[LAK on r2SCAN geometries] a-InGaZnO (In:Ga:Zn = 3:1:1), O atom (bonded to 2 In, 1 Ga and 1 Zn; 2.83 Å from the defect) at an O vacancy holding one H (charge +1; as H on metal; the missing O was bonded to 3 In; nearest metals In at 2.1 Å, In at 2.1 Å, In at 2.1 Å, Ga at 3.5 Å and In at 3.8 Å) (remark: such values missed their lab check; a learned potential made the glass): quadrupole coupling C_Q of ¹⁷O = 2.35 MHz
[HSE06 on r2SCAN geometries] glassy InGaZnO4, O atom (bonded to 2 In and 1 Ga; 2.71 Å from the defect) at an O vacancy holding one H (charge +1; as H on metal; the missing O was bonded to 3 In and 1 Zn; nearest metals In at 2.1 Å, In at 2.3 Å, In at 2.4 Å, Zn at 2.4 Å and Zn at 3.0 Å) (remark: such values missed their lab check; a learned potential made the glass): quadrupole coupling C_Q of ¹⁷O = 3.15 MHz
[r2SCAN with semicore states] a-InGaZnO (In:Ga:Zn = 1:1:2), O atom (bonded to 1 In, 1 Ga and 1 Zn at 1.88 to 2.06 Å), undefected host, quenched structure no. 5 (remark: such values missed their lab check; a learned potential made the glass): quadrupole coupling C_Q of ¹⁷O = 5.40 MHz
[r²SCAN] a-In-Ga-O (cation ratio In:Ga = 1:5), O atom (bonded to 3 Ga; 2.93 Å from the defect) at an O vacancy (charge 0; the missing O was bonded to 1 In and 2 Ga; nearest metals In at 1.5 Å, Ga at 1.8 Å, Ga at 2.5 Å, Ga at 3.4 Å and Ga at 3.7 Å) (remark: such values missed their lab check; a learned potential made the glass): quadrupole coupling C_Q of ¹⁷O = 5.13 MHz, field-gradient asymmetry η = 0.47